[r2SCAN+rVV10] tin-doped monoclinic HfO2, S.G. P21/c, 3.12% cation-site doping, 3.12% of O sites vacant and uncompensated, zero stress, one Hf31SnO62 special quasirandom structure (SQS) (remark: not checked against measurements): polycrystalline bulk modulus in the Hill approximation = 199 GPa, modulus of rigidity (Hill average) = 98 GPa
[r2SCAN] polar orthorhombic (Pca21) Hf0.5Zr0.5O2 with Gd on 3.12% of the cation sites and F on 1.56% of the anion sites, stress-free, one quasi-random Zr16Hf15GdO63F cell (remark: not checked against measurements): polycrystalline bulk modulus in the Hill approximation = 210 GPa, modulus of rigidity (Hill average) = 109 GPa
[r2SCAN+rVV10] polar Pca2₁ ZrO2 containing Sb on 6.25% of cation sites together with compensating O-site vacancies on 1.56% of O sites, zero stress, one Zr30Sb2O63 special quasirandom structure (SQS) (remark: not checked against measurements): polycrystalline bulk modulus in the Hill approximation = 194 GPa, modulus of rigidity (Hill average) = 100 GPa
[PBEsol] polar Pca2₁ HfO2 containing Er on 18.8% of cation sites together with compensating O-site vacancies on 4.69% of O sites, zero stress, one Hf26Er6O61 special quasirandom structure (SQS) (remark: not checked against measurements; the polar phase is strongly distorted): polycrystalline bulk modulus in the Hill approximation = 200 GPa, modulus of rigidity (Hill average) = 85 GPa
[r2SCAN] Pca2₁ ZrO2 with 6.25% Ta on cation sites and 3.12% N on anion sites, zero stress, one Zr30Ta2O62N2 special quasirandom structure (SQS) (remark: not checked against measurements): polycrystalline bulk modulus in the Hill approximation = 204 GPa, modulus of rigidity (Hill average) = 107 GPa
[r2SCAN] polar Pca2₁ ZrO2 containing Dy on 12.5% of cation sites together with compensating O-site vacancies on 3.12% of O sites, zero stress, one Zr28Dy4O62 special quasirandom structure (SQS) (remark: not checked against measurements; a more distorted form of the stress-free polar phase is lower): polycrystalline bulk modulus in the Hill approximation = 201 GPa, modulus of rigidity (Hill average) = 89 GPa
[r2SCAN+rVV10] polar orthorhombic Hf0.5Zr0.5O2 (No. 29) with 6.25% of the anions replaced by N and 3.12% of the O sites vacant to balance charge, zero stress, one Hf16Zr16O58N4 special quasirandom structure (SQS) (remark: not checked against measurements): polycrystalline bulk modulus in the Hill approximation = 221 GPa, modulus of rigidity (Hill average) = 102 GPa
[HSE06] Sr- and W-codoped o-ZrO2 (Pca2₁), Sr at 3.12% and W at 3.12% of the cation sublattice, zero stress, one Zr30SrWO64 special quasirandom structure (SQS) (remark: not checked against measurements): polycrystalline bulk modulus in the Hill approximation = 170 GPa, modulus of rigidity (Hill average) = 97 GPa
[r2SCAN+rVV10] polar Pca2₁ Hf0.5Zr0.5O2 containing Ni on 9.38% of cation sites together with compensating O-site vacancies on 4.69% of O sites, zero stress, one Zr15Hf14Ni3O61 special quasirandom structure (SQS) (remark: not checked against measurements): polycrystalline bulk modulus in the Hill approximation = 199 GPa, modulus of rigidity (Hill average) = 87 GPa
[r2SCAN] polar orthorhombic (Pca21) Hf0.5Zr0.5O2 with Sc on 18.8% of the cation sites and compensating vacancies on 4.69% of the O sites, stress-free, one quasi-random Hf13Zr13Sc6O61 cell (remark: not checked against measurements; the polar phase is strongly distorted; a more distorted form of the stress-free polar phase is lower; uncertain, as one strain is very soft): polycrystalline bulk modulus in the Hill approximation = 191 GPa, modulus of rigidity (Hill average) = 81 GPa
[HSE06] polar orthorhombic (Pca21) Hf0.25Zr0.75O2 with uncompensated vacancies on 4.69% of the O sites, stress-free, one quasi-random Zr24Hf8O61 cell (remark: not checked against measurements): polycrystalline bulk modulus in the Hill approximation = 201 GPa, modulus of rigidity (Hill average) = 107 GPa
[LDA] Pca2₁ HfO2 with 12.5% Al on cation sites and 6.25% F on anion sites, zero stress, one Hf28Al4O60F4 special quasirandom structure (SQS) (remark: not checked against measurements; a more distorted form of the stress-free polar phase is lower; uncertain, as one strain is very soft): polycrystalline bulk modulus in the Hill approximation = 201 GPa, modulus of rigidity (Hill average) = 100 GPa